Simulation summary

When tin at the antimony position (3-fold site) in monoclinic Sb2AsSe2 in C2/m (sublattice concentration 1/12) is calculated with MACE-MPA-0 (machine-learned potential) (remark: doubtful: it includes the strain energy of another functional's geometry), the substitution energy is -0.06 eV. We ran HISS+SOC on a neutral calcium-site vacancy in trigonal CaLaAl2Si2 in P-3m1 (24-atom supercell) and found that its density of states within about 0.4 eV of the Fermi level is 0.353 states/eV per atom.